Simulation summary

Task: estimate the r2SCAN result for NiFeZrSc (F-43m).
Answer: electrons per atom (filled shells, Ni 3d) 8.8 and band centre from the Fermi level (filled shells, Ni 3d) -2.52 eV

Task: estimate the r2SCAN result for ordered Hf0.5Zr0.5Sb0.5P0.5 (P63mc).
Answer: electrons per atom (filled shells, Sb 5p) 3.6, band centre from the Fermi level (filled shells, Sb 5p) -3.01 eV, electrons per atom (filled shells, P 3p) 3.7 and band centre from the Fermi level (filled shells, P 3p) -4.30 eV

Q: What does r2SCAN give for RuLaPO (P4/nmm)?
A: The electrons per atom (filled shells, P 3p) is 3.4, the band centre from the Fermi level (filled shells, P 3p) is -4.14 eV, the electrons per atom (filled shells, O 2p) is 4.6 and the band centre from the Fermi level (filled shells, O 2p) is -3.85 eV.

Task: estimate the r2SCAN+rVV10 result for InLiCs2P2 (Ibam).
Answer: electrons per atom (filled shells, Cs 5p) 5.9, band centre from the valence band top (filled shells, Cs 5p) -9.49 eV, electrons per atom (filled shells, In 5s) 1.0, band centre from the valence band top (filled shells, In 5s) -5.71 eV, electrons per atom (filled shells, In 5p) 1.8 and electrons per atom (filled shells, P 3p) 4.4